Calculated properties

Compound, Symmetry, Case, Theory, Result
C2NbTi, "P4/mmm, no. 123", 1/1 superlattice, WC, density of states within about 0.4 eV of the Fermi level 0.313 states/eV per atom
2H-SiC, P63mc, -1.5% biaxial strain in the (0001) plane, PET-MAD-S 1.6 (machine-learned potential), "energy relative to the unstrained cell 8.235 meV/atom; mean in-plane stress, positive in tension -8.712 GPa"